Calculated properties

Within HSE06-D3(BJ)//r2SCAN+rVV10, the reaction PH2* → PH* + H* (decomposition of an adsorbed fragment; the group's H moves to a surface Sb atom that is three or more bonds from its site, and its P atom bonds to a surface Ga atom that is two bonds from its site) at two bonded surface atoms (Ga-PH2 and Sb-H) on otherwise uncovered (110) surface of GaSb (1.58 nm² supercell) (remark: not checked against measurements; the surface rearranged as it relaxed) is found to have a reaction energy ΔE of 1.63 eV and a ΔE to the best-site product found of 0.68 eV. Interstitial Be in RuSi (Pm-3m) was studied in optB86b-vdW on r2SCAN geometries (remark: not checked against measurements), where its dissolution energy of Be, referenced to bulk Be equals 3.61 eV. a shorted capacitor of wurtzite Ga0.67Sc0.33N (0001) between Hf-ended HfN(111) electrodes (8 cation planes thick, ordered alloy with zigzag chains of the rarer cation, rock-salt HfN strained to fit the film, single domain, planes counted from the interface that the polarization points away from) was studied in r2SCAN+rVV10 (remark: not checked against measurements; an interface reacted), where its local cation–anion polar displacement normal to the interface at cation plane 1 equals 1.76 Å, its local cation–anion polar displacement normal to the interface at cation plane 2 equals 0.60 Å, its local cation–anion polar displacement normal to the interface at cation plane 3 equals 0.58 Å, its local cation–anion polar displacement normal to the interface at cation plane 4 equals 0.58 Å, its local cation–anion polar displacement normal to the interface at cation plane 5 equals 0.60 Å and its local cation–anion polar displacement normal to the interface at cation plane 6 equals 0.60 Å. A C dopant on a Si site adjacent to a S dopant on an O site (C_Si–S_O) in low quartz (SiO2) (charge -1, spin 1/2, about C1 symmetry, nucleus: O with 1 C at 1.36 Å and 1 Si at 1.62 Å, 1.36 Å from the atom with the most spin) was studied in r2SCAN on HSE06 geometries (remark: a lower, rearranged state exists), where its e²qQ/h for ¹⁷O equals -9.31 MHz and its Voronoi spin population of the atom equals 0.095 electrons. CH3CO adsorbed on RuAl(110) exposing both Al and Ru atoms was studied in r2SCAN+rVV10//rev-vdW-DF2 (remark: the same calculation in rev-vdW-DF2 missed its lab check; the slab's lower magnetic state isn't used), where its energy of formation from CH4(g), H2O(g) and H2(g) equals 1.17 eV. GaAs (F-43m) with Sc replacing 1.56% of the Ga atoms (3.4×10²⁰ cm⁻³) (neutral dopants in a periodic supercell, undoped r2SCAN lattice parameters, without SOC) was studied in DFT (r2SCAN) (remark: the same calculation in HSE06 missed its lab check), where its calculated change in the gap between the host-like VBM and CBM on doping equals 0.062 eV. Within ωB97X-D3(BJ), the transition state of the gas-phase protolysis SiH(N(CH3)2)3 + PH3 → CH3N(CH3)SiH(PH2)N(CH3)CH3 + HN(CH3)2 (along the singlet reaction coordinate) is found to have a r_H–N (forming bond) of 1.07 Å and a Mayer bond order of the forming H-N bond of 0.74. Within r2SCAN+rVV10, a gain peak (mostly the O-H stretch of weakly hydrogen-bonded OH bonded to three In) in the infrared difference spectrum (after less before, reacting groups only, field normal to the surface, 20 cm-1 line width) of the step O-H* + HfCl4 → O-HfCl3* + HCl on hydroxylated bixbyite In2O3(111), with 3.4 bridging OH per nm² (1.8 nm² cell) (remark: not checked against measurements; the product may have lower forms) is found to have an IR intensity gain per cell, expressed as a single line of equal peak height of 87 km/mol. Within hybrid DFT (HSE06), a near-interface O vacancy with 2 La replacing 2 adjacent Hf, for monoclinic HfO2(001) on amorphous SiO2 (defect depth 0.2 Å from interface 1, host m-HfO2) (remark: one site in one model; the defect moves or rebonds away from this site) is found to have a total spin magnetisation in charge state 0 of 0.00 μB. Within DFT (r2SCAN), K on Nb's site in amorphous NbN (mean over sites) (remark: not checked against measurements; a learned potential made the glass) is found to have an E_sub (vs. bulk K and bulk Nb) of 3.60 eV. a vacuum-separated Hf0.5Zr0.5O2 (001) slab containing 6 cation planes and constructed from the tetragonal structure (space group P42/nmc) (Miller indices referred to a 3.6 × 3.6 × 5.2 Å cell, alternating Hf and Zr planes, 4 H2O adsorbed per 26 Å² cell on each surface) was studied in r2SCAN+rVV10 (remark: not checked against measurements; it may have no barrier to the lower form; some molecules are loosely bound and turn easily; sensitive to the arrangement of H; only metastable), where its effective coordination number in cation layer 1, counted from the surface with the higher vacuum level equals 6.6, its effective coordination number in cation layer 2, counted from the surface with the higher vacuum level equals 6.7, its effective coordination number in cation layer 3, counted from the surface with the higher vacuum level equals 6.7, its effective coordination number in cation layer 4, counted from the surface with the higher vacuum level equals 6.7, its effective coordination number in cation layer 5, counted from the surface with the higher vacuum level equals 6.7 and its effective coordination number in cation layer 6, counted from the surface with the higher vacuum level equals 6.7. Within DD-r2SCAN, an Os dopant on a Zn site (Os_Zn) in ZnO (energetically preferred configuration in each charge state) (remark: not checked against measurements) is found to have a minimum principal component of the elastic dipole tensor, charge state +3, Fermi level at the valence band maximum (positive for expansion) of 11.8 eV, a second-largest principal value of the elastic dipole tensor Pij at q = +3 with the Fermi level at the valence band edge (positive sign for expansion) of 19.2 eV and a largest principal value of the elastic dipole tensor in charge state +3 with the Fermi level at the VBM (positive for lattice expansion) of 19.6 eV. TaC (Fm-3m) (fully relaxed (110)[1-10] shear deformation) was studied in DFT (r2SCAN) (remark: past the first instability in r2SCAN), where its τ_true(γ = 10.5%) equals 28.9 GPa, its τ_true(γ = 14%) equals 34.8 GPa, its τ_true(γ = 17.5%) equals 38.0 GPa, its τ_true(γ = 19.8%) equals 38.5 GPa, its τ_true(γ = 21%) equals 38.4 GPa and its τ_true(γ = 22.8%) equals 37.6 GPa. Within RPBE//r2SCAN+rVV10, the reaction Hf* + 4 Cl* + 4 Htfac(g) → Hf vacancy + Hf(tfac)4(g) + 4 HCl(g) (tfac = trifluoroacetylacetonate) at a top Hf atom (originally bonded to 4 O and 3 Cl) on chlorinated monoclinic HfO2(-111), with 9.2 Cl per nm² (1.31 nm² cell) (remark: r2SCAN+rVV10 missed its lab check on which materials etch; includes the strain of a crowded layer; may include a rearrangement of the surface) is found to have an energy change of the overall reaction per etched atom of -1.66 eV. gaseous RhMe(CO)3 (name: tricarbonyl(methyl)rhodium) was studied in G0W0@ωB97X-D3(BJ)//ωB97X-D3(BJ) (remark: not checked against measurements), where its ionization energy of occupied level 13, counted from the highest, degenerate levels grouped equals 19.7 eV, its ionization energy of occupied level 14, counted from the highest, degenerate levels grouped equals 21.5 eV and its ionization energy of occupied level 15, counted from the highest, degenerate levels grouped equals 35.4 eV. Within LDA on PBEsol geometries, randomly placed Hf atoms on Rh sites in Rh (Fm-3m) (12.0 per 100 lattice sites) is found to have a N(EF) of 1.1 states/(eV atom). Within ωB97M-V with measured sublimation enthalpies, the formation of solid nickel from NiCl2(g) and 1/4 Si2H6(g) with release of 1/2 SiCl4(g) and 3/4 H2(g) (remark: this method missed its lab check) is found to have an enthalpy change of the reaction at 298 K of -2.90 eV. the aqueous cleavage of the Si-N bond of Si(CH3)3-NHSiH3 (a cluster model of SiCN) by HF with H3PO4 (3 further explicit waters, etchant at 1 mol/L, its parts already together, direct path with no adduct) was studied in r2SCAN-D4/SMD//B3LYP-D4 (remark: this method missed its lab check; the change with temperature is unreliable; a lower path may exist; ωB97M-V's Si-N barriers are far below those from measured etch rates), where its common logarithm of the transition-state theory (TST) rate per bond per second with 1 molar pre-associated etchant at 80 °C equals 6.4 and its common logarithm of the transition-state theory (TST) rate per bond per second with 1 molar pre-associated etchant at 160 °C equals 5.8. Within r2SCAN-D4/SMD//B3LYP-D4, Si-C bond rupture in the Si(OH)3-C2H5 model cluster by acid hydrolysis with H3O⁺(aq), representing a pristine or plasma-processed low-k film (1 M etchant, +3 explicit H2O, dissociative route) (remark: this method missed its lab check; the change with temperature is unreliable; probably too high, as the hydronium must stay beside the bond) is found to have a log10(k_Eyring/s⁻¹) per bond at 80 °C with 1 mol/L etchant of -11.3 and a log10(k_Eyring/s⁻¹) per bond at 160 °C with 1 mol/L etchant of -8.7. A S dopant on a C site adjacent to a C vacancy (S_C–V_C) in 4H-SiC (4H polytype, charge +2, Cs symmetry, atom: the defect's S, with 4 Si as neighbours) was studied in RPBE at r2SCAN's lattice, where its ωE (stiffest axis, all other atoms clamped) equals 397 1/cm. Within DFT-PBEsol, Bi/W(211) (single adatom) (remark: the same calculation in r2SCAN+rVV10 missed its lab check on barriers) is found to have an adatom migration barrier for hopping in the most favorable direction of 0.331 eV and an Ea for hopping along the second-fastest diffusion direction of 1.362 eV. Within r2SCAN with half a core hole, an O atom (neighbours Ga at 1.79 Å (which has 4 O), Ga at 1.95 Å (5 O), Zn at 1.97 Å (4 O)) in amorphous In-Ga-Zn oxide (In:Ga:Zn = 1:4:1) (defect-free, quenched sample 6, 1 eV broadening, energy scale calibrated to ZnO's measured peak) (remark: not checked against measurements; a learned potential made the glass) is found to have an O K-edge XAS peak cross-section (1st of 4 peaks) of 1.06 Mb, an oxygen K-edge photoabsorption cross section at peak 2 of 4 of 0.82 Mb, an O K-edge XANES intensity at the top of peak 3 of 4 (as a cross section) of 0.85 Mb and a peak absorption cross section σ_peak at the oxygen K edge (4th peak out of 4) of 0.85 Mb. Within LAK on r2SCAN geometries, a Zn atom (bonded to 4 O; 3.32 Å from the defect) at interstitial H (charge -1; as H on metal; nearest metals Zn at 1.6 Å, Zn at 1.8 Å, Ga at 3.1 Å, Ga at 3.2 Å and Zn at 3.3 Å) in amorphous GaZnO_x (Ga/Zn = 1/1) (remark: such values missed their lab check; a learned potential made the glass; usually not the lowest form at this charge) is found to have a zinc-67 quadrupolar coupling C_Q of 32.6 MHz. near-interface Zn_Hf in an a-HfO2/a-InGa3Zn2O8 stack (site in the amorphous HfO2 film, 1.3 Å off interface 2, CN = 6 (O)) was studied in HISS (remark: one site in one model; involves a charge at which the stack's own anions bond to each other; not converged with the cell's size; the same calculation in HSE06 missed its lab check), where its (+2/-2) charge transition level above the a-InGa3Zn2O8 VBM equals 1.97 eV. Within r2SCAN+rVV10//rev-vdW-DF2, the reaction CH3CH2I* → C2H5* + I* on Ir(111) precovered with 7.8 Cl per nm² (1.03 nm² cell) (remark: the same calculation in rev-vdW-DF2 missed its lab check on clean surfaces' barriers; the layer rearranges into a higher form than its reference, and a lower one may exist; the barrier may be too high, as the path starts above the reactants' lowest state; the search may have missed a lower arrangement of the layer; a lower path, on which other bonds change too, may exist) is found to have a reverse activation barrier from the separately adsorbed products of 2.10 eV. Within DFT (r2SCAN), a Ba dopant on an Al site (Ba_Al) in CuAu-ordered Ga0.5Al0.5As (P-4m2) (chemically ordered alloy) (remark: this charge state isn't settled) is found to have a nearest-neighbour Ba–As distance, charge state +1 of 2.87 Å and a Ba displacement from the ideal lattice site, charge state +1 of 1.07 Å. Within ωB97M-V/SMD//B3LYP-D4 with 12 explicit outer waters and a learned potential's vibrations, the aqueous conversion of [WO(C2H4NO2)(OH)2(H2O)] (octahedral, doublet, ligand bound by 1 amine N and 1 carboxyl O) to [WO(C2H5NO2)(OH)3] (trigonal bipyramidal, doublet, ligand bound by 1 carboxyl O, protonated at amine N) (balanced by liquid water; ligand, in any protonation state: glycinate) (remark: not checked against measurements; unsure by about 10 kJ/mol) is found to have a standard ΔG at 25 °C of 18.0 kJ/mol. The recoil ejection of H from the surface of (2×1) Ge(100) dimer surface with SH–dimer–H units, SH consistently on the same side of the row (hydrogen at a depth of 0.89 Å from the slab's highest atom, attached through 1 H–Ge bond, recoiling perpendicularly outward, 0 K, 1.28 nm² cell) was studied in RPBE on r2SCAN geometries (remark: the same calculation in r2SCAN missed its lab check on differences between elements' cohesive energies), where its energy required to fully detach neutral H without re-optimisation of any atomic positions equals 2.94 eV. An O atom (bonded to 4 In; 3.71 Å from the defect) at interstitial H (charge -1; as H on metal; nearest metals In at 1.8 Å, In at 2.3 Å, In at 2.4 Å, In at 3.6 Å and In at 3.7 Å) in amorphous In-Zn oxide (In:Zn = 5:1) was studied in HSE06 on r2SCAN geometries (remark: such values missed their lab check; a learned potential made the glass; usually not the lowest form at this charge; includes a lasting rearrangement of the glass), where its NQCC C_Q for ¹⁷O equals 2.54 MHz. An O vacancy (charge +2; 0.2 Å into the amorphous SiO2 from the interface; nearest its centre are Si at 1.6 Å, O at 1.8 Å and O at 1.8 Å) in a stack of SiO2/Si3N4 stack was studied in PBEsol on HSE06 geometries (remark: atoms' shifts narrowly missed their lab check; one small model of the interface; the defect has rebonded away from its first site), where its change in initial-state Si 2p binding energy caused by the defect at one atom 2.8 Å from its centre equals 1.12 eV, its change in initial-state O 1s binding energy caused by the defect at one atom 2.8 Å from its centre equals 1.26 eV, its change in initial-state N 1s binding energy caused by the defect at one atom 2.8 Å from its centre equals 1.11 eV, its change in initial-state O 1s binding energy caused by the defect at one atom 2.9 Å from its centre equals 1.04 eV, its change in initial-state N 1s binding energy caused by the defect at one atom 3.0 Å from its centre equals 1.22 eV and its change in initial-state Si 2p binding energy caused by the defect at one atom 3.0 Å from its centre equals 1.47 eV. A Fe dopant on a Si site (Fe_Si) in zircon (ZrSiO4) was studied in r2SCAN with HSE06 band edges (remark: less sure for a partly filled d or f shell; the host's gap may be too narrow; this method missed its lab check), where its (−1/−2) level relative to the valence band maximum equals 5.14 eV and its (−1/−2) level's depth below the conduction band minimum equals 1.31 eV. Within r2SCAN-D4/SMD//B3LYP-D4, the aqueous cleavage of the Si-H bond of SiH2(NH2)-H (a cluster model of hydrogen-rich nitride or polysilazane) by F⁻ (3 added explicit waters, c(etchant) = 1 mol/L, along the associative path) (remark: this method missed its lab check) is found to have a Gibbs energy of activation at 25 °C taken as the largest increase from the reactants or any preceding minimum of 55.2 kJ/mol and a log10(k_Eyring/s⁻¹) per bond at 25 °C with 1 mol/L etchant of 3.1.